First-principles data

* α-cristobalite SiO2(101) slab terminated by 4.9 single Si–OH groups per nm² of surface, etch step (*O)3GeF + HF(g) + H2O(g) → (*O)2GeF2 + *OH + H2O(g) (HF breaking the Ge-O back bond, with H2O as the proton's relay; Ge in place of the reacting Si atom), computational cell spanning 1.63 nm² in the surface plane: r2SCAN+rVV10 (remark: this method missed its lab check on barriers; a barrierless path may exist; a higher saddle may lie on the way; a lower path may exist; the saddle covers only a later part of the step; the saddle covers only part of the step) reverse barrier from the adsorbed products 0.11 eV
* H-terminated Si(001)-(2×1) with one subsurface P atom directly below the reaction site, reaction BH3(g) + H* → BH2* + H2(g) (exchange with a surface group; the two bonds swap partners) at a surface Si atom, cell cross-section 2.36 nm² parallel to the surface: HSE06-D3(BJ)//r2SCAN+rVV10 (remark: not checked against measurements; a higher saddle may lie on the way; a state may be no true minimum; its electronic state is in doubt; the saddle covers only a later part of the step) reverse barrier from the adsorbed products 0.10 eV